1. bare (110) surface of NiAl, ordered monolayer of the phosphonic acid C8H19O3P (R-PO(OH)2 → RPO3H* + ½ H2, R = octyl), 3.46 molecules per nm², 2 per cell: r2SCAN+rVV10 on rev-vdW-DF2 geometries (remark: this kind of calculation missed its lab check; such changes were mostly too negative) change in work function on coating -1.77 eV
2. pristine Cu(100), ordered monolayer of the carboxylic acid C13H10O2 (R-COOH → RCOO* + ½ H2, R = biphenyl-4-yl), 5.26 molecules per nm², 2 per cell: r2SCAN+rVV10 on rev-vdW-DF2 geometries (remark: this kind of calculation missed its lab check; such changes were mostly too negative) change in work function on coating -1.40 eV